Simulation summary

We ran r2SCAN+rVV10//rev-vdW-DF2 on the reaction AlH3(N(CH3)3)* → AlH3* + N(CH3)3* on Mo(110) carrying 10.7 preadsorbed O per nm² (surface cell area 1.12 nm²) (remark: the same calculation in rev-vdW-DF2 missed its lab check on clean surfaces' barriers; the layer has a lower arrangement that the search missed; the layer rearranges into a higher form than its reference, and a lower one may exist; only an estimate, as no saddle converged; further bonds break past the saddle) and found that its ETS relative to the gas-phase reactant is -1.58 eV.
We ran rev-vdW-DF2 on the reaction Ir(CH2CHCH2)3* → Ir(CH2CHCH2)2(CH2CHCH)* + H* on Ir(111) precovered with 1.9 CH2CHCH2 per nm² (1.61 nm² cell) (remark: this method missed its lab check on clean surfaces' barriers; any barrier to entering the layer is left out) and found that its ETS relative to the gas-phase reactant is -0.32 eV.
We ran r2SCAN+rVV10//rev-vdW-DF2 on bond cleavage in Si3H8* giving SiH3SiH2SiH2* + H* on Si-terminated C54-TiSi2(111) after preadsorption of 8.8 Br atoms nm⁻² (surface cell area 1.36 nm²) (remark: the same calculation in rev-vdW-DF2 missed its lab check on clean surfaces' barriers; the layer has a lower arrangement that the search missed; the surface itself rearranges; counts from the reactant's rearranged layer; the top may be too high, as its layer is in a higher form than the reactant's; the search may have missed a lower arrangement of the layer; may include a further rebuilding of the surface; the layer is metastable) and found that its ETS relative to the gas-phase reactant is 2.04 eV.
When the dissociation of adsorbed RhCl(CO)2 into adsorbed Rh(CO)2 and Cl on Zn-precovered Rh(111) (15.9 Zn atoms per nm²) (surface cell area 1.01 nm²) is calculated with rev-vdW-DF2 (remark: this method missed its lab check on clean surfaces' barriers), the ETS relative to the gas-phase reactant is -2.12 eV and the transition-state energy relative to that on the clean surface, both referenced to the gas phase is 1.22 eV.
We ran RPBE//rev-vdW-DF2 on the formation of SiHI2* and H* from SiH2I2* on the Ni/Si-terminated NiSi(111) slab with Cl preadsorbed at an areal density of 6.9 nm⁻² (surface cell area 1.16 nm²) and found that its ETS relative to the gas-phase reactant is 2.02 eV.
We ran r2SCAN+rVV10//rev-vdW-DF2 on the reaction NiCp(NO)* → Ni(NO)* + (Cp)* on Ni-terminated δ-Ni2Si(100) (axes b < a < c) precovered with 2.9 N(CH3)2 per nm² (surface cell area 1.05 nm²) (remark: the same calculation in rev-vdW-DF2 missed its lab check on clean surfaces' barriers; the barrier may be too high, as the path starts above the reactants' lowest state; the layer rearranges into a higher form than its reference, and a lower one may exist; a lower path, on which other bonds change too, may exist) and found that its ETS relative to the gas-phase reactant is -1.11 eV and its transition-state energy relative to that on the clean surface, both referenced to the gas phase is 0.96 eV.
When the reaction Al(N(CH3)2)3* → Al(N(CH3)2)2* + N(CH3)2* on Al/Ni-terminated NiAl(110) precovered with 8.5 CO per nm² (surface cell area 1.64 nm²) is calculated with rev-vdW-DF2 (remark: this method missed its lab check on clean surfaces' barriers; the surface itself rearranges; any barrier to entering the layer is left out), the ETS relative to the gas-phase reactant is 0.23 eV.
We ran rev-vdW-DF2 on the dissociation of adsorbed AlI3 into adsorbed AlI2 and I on PF3-precovered Al/Co-terminated CoAl(110) (3.3 PF3/nm²) (surface cell area 0.91 nm²) (remark: this method missed its lab check on clean surfaces' barriers; the layer rearranges into a higher form than its reference, and a lower one may exist) and found that its ETS relative to the gas-phase reactant is -1.94 eV and its transition-state energy relative to that on the clean surface, both referenced to the gas phase is 1.49 eV.